Calculated properties

| formula | symmetry | theory | remark | result |
|---|---|---|---|---|
| rhombohedral LaAlO₃(0001) with a cubic NiAl(111) overlayer | - | r2SCAN+rVV10 with HSE06 band edges | this method failed a lab check: a barrier's change between two metals on one substrate | Schottky barrier height for electrons 0.966 eV; Schottky barrier height for holes 4.28 eV |
| film of face-centered cubic Au(110) on cubic CaS(100), fit 2 | - | r2SCAN+rVV10 | - | d_min (film–substrate) 2.53 Å; interface dipole potential step ΔV 1.79 eV |
| MoSSe on ZrSSe | - | HSE06 with r2SCAN's spin-orbit shift | - | calculated energy gap of ZrSSe 1.38 eV; calculated energy gap of MoSSe 1.94 eV |
| film of hexagonal CrSi₂(101̄0) on rhombohedral RbLaO₂(101̄4) | - | r2SCAN+rVV10 | - | d_min (film–substrate) 1.79 Å |
| film of tetragonal Nb₅Si₃(110) on NaCl-type LiI(110) | - | r2SCAN+rVV10 | this method failed a lab check: work of separation | work of separation (WoS) 0.994 J m⁻² |
| Ir(001)–TiO2-ended SrTiO₃(001) (cubic perovskite structure) interface | - | r2SCAN+rVV10 | this method failed a lab check: a work of adhesion's change between two substrates | interfacial cleavage energy 1.96 J m⁻²; work of adhesion (capped at twice the metal surface energy) 1.96 J m⁻²; equilibrium contact angle 117 deg |
| Mo(110)–N-ended TaN(112̄1) (ε-TaN structure) interface | - | r2SCAN+rVV10 | - | interfacial cleavage energy 3.82 J m⁻²; work of adhesion (capped at twice the metal surface energy) 3.82 J m⁻²; equilibrium contact angle 82.3 deg; interfacial separation 1.07 Å |
| Ba on BAs(001) | - | r2SCAN with HSE06 band edges | this method failed a lab check: a barrier's change between two contacts on one III–V crystal; this method failed a lab check: a barrier's change between two nitrides or other such compounds on Si or Ge | Schottky barrier height for electrons 1.42 eV; Schottky barrier height for holes 0.343 eV |
| Ag(001) on TeO2(101) (paratellurite structure) | - | r2SCAN+rVV10 with HSE06 band edges | - | Schottky barrier height for electrons 1.32 eV |
| Pm-3m KMgF3(100) on F-43m ZnS(100), fit 2 | - | r2SCAN+rVV10 | - | work of separation (WoS) 0.665 J m⁻²; d_min (film–substrate) 2.07 Å; interface dipole potential step ΔV -0.230 eV |
| ordered Hf₀.₅Zr₀.₅O₂ | P1̄ | r2SCAN | - | net magnetization 0.00 Bohr magnetons per atom |
| SiO₂(001) [P4₁2₁2] grown on orthorhombic P₂O₅(100), fit 2 | - | r2SCAN+rVV10 with HSE06 band edges | - | valence band step from P₂O₅ to SiO₂ -0.781 eV; conduction band step from P₂O₅ to SiO₂ -0.833 eV |
| 1L-PtTeSe/1L-Mo₀.₂₅W₀.₇₅Te₂ | - | r2SCAN+rVV10 | - | binding energy E_b 16.8 meV/Å^2; interlayer spacing 3.59 Å; potential step due to the interface dipole 0.335 eV |
| rubidium graphite (RbC₈) | Fddd | r2SCAN | - | bulk modulus K 105 GPa |
| film of cubic NaBr(110) on orthorhombic CsS(101) | - | r2SCAN+rVV10 | - | work of separation (WoS) 0.361 J m⁻²; d_min (film–substrate) 2.86 Å; interface dipole potential step ΔV 2.48 eV |
| tetragonal Cu₂WS₄(001) with a cubic LuRh₂(100) overlayer | - | r2SCAN+rVV10 with HSE06 band edges | this method failed a lab check: a barrier's change between two metals on one substrate | Schottky barrier height for electrons 0.653 eV; Schottky barrier height for holes 1.65 eV |
| Pd₄InSn (102) | Pmc2₁ | r2SCAN | - | E_surf 1.19 J m⁻² |
| film of tetragonal V₈N(110) on hexagonal K₃Sb(101̄1) | - | r2SCAN+rVV10 | - | d_min (film–substrate) 2.75 Å; interface dipole potential step ΔV 2.52 eV |
| rhombohedral CuAlO₂(011̄2) grown on 2H delafossite AgAlO₂(101̄0) | - | r2SCAN+rVV10 with HSE06 band edges | - | valence band step from AgAlO₂ to CuAlO₂ 1.50 eV; conduction band step from AgAlO₂ to CuAlO₂ 2.12 eV |
| cubic antiperovskite K₃OI(100) grown on cubic ZrO₂(110) | - | r2SCAN+rVV10 with HSE06 band edges | - | valence band step from ZrO₂ to K₃OI 0.424 eV; conduction band step from ZrO₂ to K₃OI -2.22 eV |
| film of tetragonal BiOI(001) on tetragonal AlInAs₂(100) [zincblende (110)] | - | r2SCAN+rVV10 | - | work of separation (WoS) 0.251 J m⁻²; d_min (film–substrate) 3.61 Å; interface dipole potential step ΔV -0.332 eV |
| IrOs on amorphous HfO2 | - | r2SCAN with HSE06 band edges | a learned potential made the glass; doubtful | Schottky barrier height for holes 3.37 eV |
| C49-TiSi2 on In2AsP(001) | - | r2SCAN with HSE06 band edges | this method failed a lab check: a barrier's change between two contacts on one III–V crystal; this method failed a lab check: a barrier's change between two nitrides or other such compounds on Si or Ge | Schottky barrier height for electrons -0.0246 eV; Schottky barrier height for holes 0.775 eV |
| cubic CaS(100) grown on tetragonal InGaAs₂(001) [zincblende (100)], fit 2 | - | r2SCAN+rVV10 with HSE06 band edges | - | valence band step from InGaAs₂ to CaS -2.14 eV; conduction band step from InGaAs₂ to CaS 0.696 eV |